{"compound": "TiN", "space_group": "Fm-3m", "system": "dissolved In, rich limits set by the pure elements or spontaneous vacancies, ignoring other compounds", "method": "optB86b-vdW on r2SCAN geometries", "remark": "the same calculation in r2SCAN missed its lab check; this route is in doubt", "equilibrium activation energy for diffusion by the N vacancy mechanism, relative to its most stable site (Ti-rich limit) [eV]": 5.93, "activation energy for N-vacancy-mediated diffusion at equilibrium under N-rich conditions, referenced to the most stable site [eV]": 13.47}